First-principles data

[HSE06-D3(BJ)//r2SCAN+rVV10] Si(100)-(2×1) passivated with one H per dimer atom (two per dimer), etch step (*Si)2(*SiH)SiH + HF(g) + NH3(g) → (*Si)2(*SiH)SiF + H2(g) + NH3(g) (HF replacing H, with NH3 as the proton's relay), lateral cell area of 1.18 nm² (remark: r2SCAN+rVV10 missed its lab check on barriers; a barrierless path may exist; a higher saddle may lie on the way; the saddle covers only a later part of the step; the saddle covers only part of the step): reverse activation energy from the adsorbed products = 0.98 eV
[r2SCAN ΔSCF on r2SCAN+rVV10 geometries] a-SiO₂ (4.1 Si-CH₃/nm²), O atom (bonded to C and Si of the surface) of reacted atomic O (turned into CH3O (with CH3 from the slab, on Si)), coverage 0.69 × 10¹⁴ cm⁻² (remark: not checked against measurements; one small patch, and a learned potential made the glass; other products may be lower): O 1s core-level shift with respect to O bound to 2 H atoms in gaseous H₂O = -2.63 eV, initial-state part of BE(O 1s) − BE(1s of O bonded to 2 H in H₂O gas) = -0.21 eV, O 1s final-state shift (screening part only) vs. O bonded to 2 H in H₂O(g) = -2.42 eV
[DD-RSH-CAM] trigonal tellurium, Pᵢ: d_min(P–Te), q = +1 = 2.45 Å, d_min(P–Te), q = -1 = 2.43 Å
[r2SCAN+rVV10] one Mn atom on free-standing monolayer 1H-WSe2 with two Se vacancies, one in each face and as close as they can be, where it lands: net atomic charge of Mn from Bader analysis = 0.56 e, Mn magnetic moment (Hirshfeld) = 3.80 μ_B, net spin moment = 3 μ_B, shortest Mn-W distance = 2.59 Å
[transition-state theory on rev-vdW-DF2//r2SCAN+rVV10] β-Si₃N₄(0001) with surface group densities of 6.0 nm⁻² for NH₂ and 6.0 nm⁻² for NH, etch step (*N)SiF3 + MeOH(g) → *NH + SiF3(OCH3)(g) (MeOH breaking the last Si-N back bond; once the site has reacted with 2 HF; the site also has a dative bond), periodic slab with a lateral area of 1.50 nm² (remark: r2SCAN+rVV10 missed its lab check on barriers; the reference surface relaxed to a lower form): log₁₀[r(1 Torr, 25 °C)/s⁻¹] for reaction from the gas phase (r per free site) = -5.4, log₁₀[r(1 Torr, 250 °C)/s⁻¹] for reaction from the gas phase (r per free site) = -2.8, log₁₀[r(1 Torr, 600 °C)/s⁻¹] for reaction from the gas phase (r per free site) = -1.2, log10 of the rate constant in s⁻¹ for reaction from the adsorbed state at 25 °C = -3.1, log10 of the rate constant in s⁻¹ for reaction from the adsorbed state at 250 °C = 2.8, log10 of the rate constant in s⁻¹ for reaction from the adsorbed state at 600 °C = 6.0
[DFT-r2SCAN] wurtzite aluminum nitride (space group P6₃mc, no. 186), P_Al, q = +2: on-site force constant of P along the softest direction = 38.8 eV/Å², on-site force constant of P along the intermediate principal axis = 40.2 eV/Å², maximum principal value of the onsite force-constant tensor Φii of the phosphorus atom = 40.2 eV/Å²
[LDA on PBEsol geometries] Al₃Nb (niobium trialuminide) (space group I4/mmm, no. 139), randomly distributed O interstitials, D0₂₂-type, defect-to-lattice-site ratio 6.2:100: g(EF), electronic density of states per atom at the Fermi level = 0.11 states/(eV atom)
[B2GP-PLYP-D3(BJ)//ωB97X-D3(BJ)] gas-phase ion-pair dissociation e⁻ + TiF₂Cl → TiFCl⁺ + F⁻ + e⁻ (remark: not checked against measurements): Eth (thermochemical, 0 K) = 10.85 eV
[optB88-vdW//rev-vdW-DF2] TiCl₄ adsorbate on the Si termination of TiSi(210) (axis convention b < c < a) (remark: the same calculation in rev-vdW-DF2 missed its lab check on binding energies): harmonic free energy of adsorption at 10 Pa and 200 °C = -1.08 eV, harmonic free energy of adsorption at 10 Pa and 300 °C = -0.81 eV, harmonic free energy of adsorption at 10 Pa and 400 °C = -0.54 eV
[DFT-PBEsol] aluminum and scandium co-doped monoclinic Hf₀.₅Zr₀.₅O₂ (P21/c) on 6.25% and 6.25% of cation sites respectively, with 3.12% of O sites vacant for charge compensation, fully relaxed Hf₁₄Zr₁₄Al₂Sc₂O₆₂ supercell, one special quasi-random structure (remark: not checked against measurements; a more distorted form of the stress-free polar phase is lower): E − E_Pca2_1 = -53.4 meV per formula unit
[LAK on r2SCAN geometries] a-InGaZnO₄ model prepared by cooling at 3 K/ps, In atom (bonded to 5 O; 2.81 Å from the defect) at interstitial H (charge -1; as H on metal; nearest metals Zn at 1.7 Å, In at 1.8 Å, In at 2.8 Å, Ga at 3.3 Å and Zn at 3.5 Å) (remark: such values missed their lab check, which had only other elements; a learned potential made the glass; usually not the lowest form at this charge): ¹¹⁵In NMR quadrupolar coupling parameter C_Q = -152 MHz
[scalar-relativistic r2SCAN] isolated Ar⁰–Os⁰ atom pair, lowest state identified, spin-unrestricted SCF: S² expectation value at an internuclear distance of 0.7 Å = 0.00, S² expectation value at an internuclear distance of 0.8 Å = 0.00, S² expectation value at an internuclear distance of 0.9 Å = 2.01, S² expectation value at an internuclear distance of 1 Å = 2.01, S² expectation value at an internuclear distance of 1.1 Å = 2.01, S² expectation value at an internuclear distance of 1.2 Å = 2.01
[HSE06 on r2SCAN+rVV10 geometries] Pca2₁ HfO₂ with 3.12% Mg on cation sites, compensated by vacancies on 1.56% of O sites, on a (001) polar-phase template at -1% epitaxial strain, in its own energetically favored orientation, one Hf₃₁MgO₆₃ quasirandom configuration (remark: not checked against measurements): calculated band-gap energy (counting any defect levels) = 5.38 eV
[DD-RSH-CAM] GeSi3 (space group P-4m2), Pd on Ge's site, an ordered alloy: d_min(Pd–Si), q = +1 = 2.36 Å, Pd off-site displacement, q = +1 = 0.06 Å, d_min(Pd–Si), q = 0 = 2.34 Å, Pd off-site displacement, q = 0 = 0.05 Å, d_min(Pd–Si), q = -1 = 2.32 Å, Pd off-site displacement, q = -1 = 0.02 Å
[r2SCAN+rVV10] shorted thin-film capacitor of wurtzite-structured Al₀.₇₅Y₀.₂₅N(0001) with Nb-terminated NbN(111) as top and bottom electrodes, thickness = 8 cation planes, lower-concentration cation in ordered zigzag chains, misfit strain applied to the rock-salt NbN electrodes, abrupt interfaces and a single domain assumed (remark: not checked against measurements; the electrode is strained by up to 7.4%; an electrode reconstructed): normalized out-of-plane polarization P/P_bulk in the middle of the film = 100 %
[transition-state theory with Eckart tunneling on PW6B95-D3(BJ)//ωB97X-D3(BJ)] the gas-phase oxygen transfer MoI4 + N2O → MoOI4 + N2 (remark: the same calculation in ωB97M-V missed its lab check on rates; spin-contaminated; needs a change of spin, so may be far slower; a path in another spin may be far faster): common logarithm of the limiting high-pressure second-order rate constant in cm³/(molecule·s) at 100 °C via the singlet pathway = -31.3, common logarithm of the limiting high-pressure second-order rate constant in cm³/(molecule·s) at 200 °C via the singlet pathway = -27.7, common logarithm of the limiting high-pressure second-order rate constant in cm³/(molecule·s) at 300 °C via the singlet pathway = -25.1, common logarithm of the limiting high-pressure second-order rate constant in cm³/(molecule·s) at 400 °C via the singlet pathway = -23.2
[ωB97M-V//r2SCAN+rVV10] clean monoclinic HfO₂(1̄11) substrate after SiF₄ adsorption, coverage 0.76 per nm², reacted: split into SiF3 (on Hf and O) and F (on Hf), 1 Si-F bond opened (remark: not checked against measurements; other products may be lower): adsorption energy with surface reaction, referenced to the gas-phase molecule (exothermic negative) = -2.50 eV
[DFT-r2SCAN] hydrogen interstitial defect in a-Ga-Zn-O, Ga/Zn = 1/2, charge -1, hydroxyl O bonded to Zn at 2.00, 2.06 and 2.08 Å, next O at 2.29 Å from H (remark: a learned potential made the glass; this method's wavenumbers just missed their lab check): O-H stretching frequency in the harmonic approximation = 3649 cm-1, interatomic distance of the O–H bond = 0.970 Å, QB(H) = 0.57 e
[harmonic transition-state theory on RPBE//rev-vdW-DF2] reaction Ru(EtCp)2* → Ru(EtCp)* + (EtCp)* on Ru(0001) precovered with 10.1 H per nm², simulation cell of 1.59 nm² in the surface plane (remark: the search may have missed a lower arrangement of the layer; any barrier to entering the layer is left out; DFT didn't follow the whole path; may be too fast, as any rise to the separated fragments isn't counted): log10(reaction probability per collision from the gas) at 300 °C, site blocking by the layer ignored = -27.0
[r2SCAN+rVV10] bare NiSi(010) slab cut from the Pnma cell with b as its shortest edge, reaction MoOCl4 → MoOCl3* + Cl*, lateral cell area: 1.13 nm² (remark: a structure isn't fully relaxed; the slab has a lower form): Mo–Cl separation at the saddle point for the bond that breaks = 3.24 Å, lower bound on the imaginary frequency along the reaction coordinate at the transition state = 46 cm-1, zero-point correction to the TS energy referenced to the separated reactants = 0.03 eV
[transition-state theory on CCSD(T)//PBE0-D3(BJ)] gas-phase reaction SnMe4 + H2S → SnMe3(SH) + CH4 (remark: not checked against measurements; the barrier from the reactants' complex may be much higher): log10(k′/s⁻¹), with k′ the pseudo-first-order rate constant at 100 Pa co-reactant and 200 °C = -14.2, log10(k′/s⁻¹), with k′ the pseudo-first-order rate constant at 100 Pa co-reactant and 300 °C = -11.1, log10(k′/s⁻¹), with k′ the pseudo-first-order rate constant at 100 Pa co-reactant and 400 °C = -8.9
[HSE06-D3(BJ)//r2SCAN+rVV10] HfF₄(100) with one added HfF₄ unit, reaction Hf* + 4 F* + 2 HBr(g) → HfF2Br2(g) + 2 HF(g) at the added Hf atom (originally bonded to 6 F), lateral cell area of 1.52 nm² (remark: r2SCAN+rVV10 missed its lab check on which materials etch): ΔE_overall per atom removed = 1.91 eV
[PBEsol (partly with r2SCAN force constants) + T-matrix and Boltzmann transport] MgO (space group Fm-3m), Cd on Mg's site, neutral, 1e20 defects/cm³ (remark: the same calculation in r2SCAN missed its lab check): average defect scattering rate of 2 THz phonons from mass contrast alone = 2.1 ns⁻¹, average defect scattering rate of 3 THz phonons from mass contrast alone = 26 ns⁻¹, average defect scattering rate of 4 THz phonons from mass contrast alone = 330 ns⁻¹, average defect scattering rate of 6 THz phonons from mass contrast alone = 69 ns⁻¹, average defect scattering rate of 8 THz phonons from mass contrast alone = 27 ns⁻¹, average defect scattering rate of 12 THz phonons from mass contrast alone = 20 ns⁻¹
[r2SCAN-D4//PBE0-D3(BJ)] the gas-phase reaction Mg(EtCp)2 + H2O → Mg(EtCp)(OH) + EtCpH (remark: not checked against measurements): reaction enthalpy ΔHr at T = 298 K = 38.6 kJ/mol
[r2SCAN-D4//ωB97X-D3(BJ)] gas-phase reaction e + SeI → Se⁺ + I + 2e (remark: not checked against measurements): Eth (thermochemical, 0 K) = 11.93 eV
[optB88-vdW//rev-vdW-DF2] an adlayer of NH3 on Si-terminated C49-TiSi2(021) (axes a < c < b), 1.36 nm² cell (remark: not checked against measurements; at best metastable in rev-vdW-DF2): mean adsorption energy per adsorbate at 5.2 per nm² (negative values mean binding) = -0.37 eV
[DFT-r2SCAN] P42/nmc-phase HfO₂ whose cation sites are 6.25% Er and whose O sites are 1.56% vacant, the vacancies compensating the dopant, on a (111) polar-phase template at -2% epitaxial strain, in its own energetically favored orientation, one Hf₃₀Er₂O₆₃ quasirandom configuration (remark: not checked against measurements; the tetragonal cell is distorted, and is tetragonal only on average): shortest edge length of the pseudo-cubic unit cell = 5.082 Å, median of the three pseudocubic lattice parameters = 5.102 Å, length of the longest pseudocubic cell edge = 5.238 Å
[RPBE//rev-vdW-DF2] CH₃C(CH₂)CH₃ ligand detachment from Ir(CH₃C(CH₂)CH₃)F₅* to give IrF₅* and CH₃C(CH₂)CH₃* on the Al/Ir termination of IrAl(110) (remark: this method puts whole depositions too far uphill): reaction energy for separately adsorbed reactants and products = -0.45 eV
[transition-state theory on r2SCAN+rVV10] W (110), bare, reaction MoOCl4 → MoOCl3* + Cl* at a full inhibitor layer of acetic acid (bound by AcOH → C2H3O2* + ½ H2; 7.4 per nm²), supercell area 1.48 nm², p_gas = 10 Pa (remark: not checked against measurements; each molecule is taken to wait as the bound ion; from a constrained structure, not a true saddle; the adsorbed precursor is ionized, so this holds only at about one per cell; the inhibitors move aside, over an unknown barrier; the product can fall back, so it assumes a further step that takes 1 s; the top may be a constrained point on the way into the layer; with estimated vibrations): log10 of the net rate per site in s⁻¹ at 250 °C, ignoring competing reactions = -12.9, log10 of the net rate per site in s⁻¹ at 400 °C, ignoring competing reactions = -9.3, log10 of the net rate per site in s⁻¹ at 550 °C, ignoring competing reactions = -8.0
[r2SCAN+rVV10] magnesium- and titanium-codoped wurtzite AlN, with 8.33% and 8.33% of cation sites occupied, respectively, (0001) thin film under +1% biaxial strain, one quasirandom Al₄₀Mg₄Ti₄N₄₈ supercell: theoretical density = 3.266 g/cm³, effective IR-active phonon frequency for E ⊥ c = 636 cm-1, effective frequency of polar phonons polarized along c = 552 cm-1
[r2SCAN+rVV10] RuAl(110) with 4.0 F per nm² on its terrace, etch step *AlF2 + *F → AlF3(g) (the Al is an adatom, and takes F from the terrace), lateral cell area of 1.00 nm² (remark: r2SCAN+rVV10's magnetism here may be an artefact): Al-F separation at the saddle point (bond formed in the reaction) = 2.13 Å, Ru-F distance at the transition state, a bond that the reaction breaks, shorter of two = 2.32 Å, Ru-F distance at the transition state, a bond that the reaction breaks, longer of two = 3.11 Å, aluminum-fluorine distance in the transition-state geometry, for the bond that breaks = 1.90 Å, lower-bound estimate of the imaginary harmonic frequency at the transition state = 151 cm-1
[a collision-limit estimate on CCSD(T)//PBE0-D3(BJ)] the gas-phase reaction [AlMe2(NMe2)]2 → 2 AlMe2(NMe2) (remark: not checked against measurements): common logarithm of an upper bound on the high-pressure-limit rate constant in s⁻¹ at 200 °C = -4.5, common logarithm of an upper bound on the high-pressure-limit rate constant in s⁻¹ at 300 °C = -0.3, common logarithm of an upper bound on the high-pressure-limit rate constant in s⁻¹ at 400 °C = 2.7